PBEsol on r2SCAN geometries predicts that dissolved Ti in WC (P-6m2) (rich limits set by the pure elements or spontaneous vacancies, ignoring other compounds) (remark: the same calculation in r2SCAN missed its lab check; may not be converged with the cell's size; this route is in doubt) has a Q (V_W mechanism, equilibrium, W-rich, from the most stable site) of 10.25 eV and a Q (V_W mechanism, equilibrium, C-rich, from the most stable site) of 9.76 eV.